{"formula": "orthorhombic PtCo", "sg": "Imm2", "xc": "MACE-MPA-0 (machine-learned potential)", "lowest optical phonon at the zone centre (negative if imaginary) [cm⁻¹]": 84.48}
{"formula": "hexagonal Fe₃SnGe₂", "sg": "P6̄m2", "case": "collinear AFM, moments changing sign from one (0001) plane to the next", "xc": "DFT (PBE)", "remark": "doubtful: it includes the strain energy of another functional's geometry", "energy relative to the ferromagnetic start [meV per Fe atom]": -10.49}
{"formula": "tetragonal Ni₂PCl", "sg": "P4̄m2", "xc": "SevenNet-0 (machine-learned potential)", "remark": "doubtful: it relaxed to a cell whose proportions differ from the given one's by over 8%", "energy of formation [eV/atom]": -0.28}
{"formula": "orthorhombic Pb₂SbNbO₆", "sg": "Amm2", "xc": "DFT (PBEsol)", "lowest optical phonon at the zone centre (negative if imaginary) [cm⁻¹]": -234.9}
{"formula": "monoclinic Al₃Ga₄As₇", "sg": "Cm", "case": "-2.4% (100) biaxial strain", "xc": "DFT-LDA", "calculated band gap [eV]": 0.91}
{"formula": "PbCdSSe", "sg": "R3m", "case": "+1% biaxial strain in the (11-20) plane", "xc": "DFT (PBEsol)", "strain normal to the (11-20) plane [%]": -0.997}
{"formula": "AgBiO2", "sg": "P4mm", "case": "at 1.5 GPa", "xc": "PET-OMAD-S (machine-learned potential)", "volume [Å³/atom]": 14.7}
{"formula": "wurtzite SiGe", "sg": "P63mc", "case": "-2.25% uniaxial strain along [1-100]", "xc": "GFN1-xTB (tight binding)", "lowest optical phonon at the zone centre (negative if imaginary) [cm⁻¹]": 61.39}